Calculated properties

compound, space group, case, theory, remark, result
Hf₄CN₃, C2/c, -, optB88-vdW, -, DOS within ~0.4 eV of E_F 0.267 states/eV per atom
LuFeNO, P4/mmm, +−+− spin arrangement, LDA, -, DOS within ~0.4 eV of E_F 0.726 states/eV per atom; largest atomic spin magnetic moment 3.222 Bohr magnetons; energy difference E − E(ferromagnetic start) 90.56 meV per Fe atom
CaB₂Se₄, Cccm, -, LDA, doubtful: it includes the strain energy of another functional's geometry, formation enthalpy -0.65 eV atom⁻¹
ScTaO₄ (scandium tantalum oxide), Cmmm, uniaxially strained by +1% along [010], SevenNet-0 (machine-learned potential), -, strain energy per atom 0.825 meV/atom; tension-positive uniaxial stress 2.121 GPa
H₃PO₄, Cm, at p = 1 GPa, rev-vdW-DF2, -, electron effective mass m* 0.50 m0
CoS (cobalt sulfide), I4/m, -, PBEsol+DMFT, -, largest screened d-shell local moment in the paramagnetic phase 0.265 Bohr magnetons; maximum instantaneous local moment of a d shell 1.432 Bohr magnetons; quasiparticle mass enhancement 1.579
Na₃Ca₃Sb₂Bi, P6̄2m, -, PBEsol, -, Voigt–Reuss–Hill shear modulus 22.95 GPa; VRH Young's modulus 55.94 GPa; elastic constant C11 59.46 GPa; elastic constant C12 16.52 GPa; elastic constant C13 19.43 GPa
Pb₂Hg₂SSe₃, P3m1, -, LDA+U, -, "calculated direct gap E_g,dir 0.326 eV"